Simulation summary

Compound & Space group & Method & Remark & Result \\
\hline
cubic OsCa2H6 & Fm-3m & r²SCAN & - & mean electron mass 0.76 m_e \\
trigonal TcAgLiCl6 & P-31c & r²SCAN & - & Curie Weiss temperature -37 K \\
orthorhombic Al6Ni6Y & Immm & r²SCAN & metallic, and in good metals electrons carry most of the heat & bulk over shear modulus 1.71; longitudinal sound speed 6.84 km/s; transverse sound speed 3.92 km/s; mean sound speed 4.35 km/s; Debye temperature 547 K; minimum lattice thermal conductivity 1.5 W/(m K) \\
ErMo6S8 & R-3 & r²SCAN & - & permittivity at 633 nm (ε1) 22; permittivity at 633 nm (ε2) 13 \\
tetragonal Cu2BaSbAs & P4/nmm & r²SCAN & - & mean Bader basin volume (Ba) 25.0 Å³; mean Bader basin volume (Cu) 15.6 Å³; mean Bader basin volume (Sb) 30.0 Å³; mean Bader basin volume (As) 23.0 Å³ \\
Ni2Ge(BO3)2 & R-3 & r²SCAN+U+rVV10 & - & mean electron mass 12.00 m_e \\
tetragonal SnPt3La & P4mm & r²SCAN & - & plasma frequency 4.09 eV; rms Fermi velocity 6.06 ×10⁵ m/s; resistivity times mean free path 19.1 ×10⁻¹⁶ Ω m²; lowest plasma frequency 3.98 eV; highest plasma frequency 4.31 eV; resistivity times mean free path along best axis 17.8 ×10⁻¹⁶ Ω m² \\
orthorhombic Cu3Ni13 & Amm2 & r²SCAN & - & electrons per atom (filled shells, Ni 3d) 8.8; band centre from the Fermi level (filled shells, Ni 3d) -2.22 eV; electrons per atom (filled shells, Cu 3d) 9.7; band centre from the Fermi level (filled shells, Cu 3d) -3.13 eV \\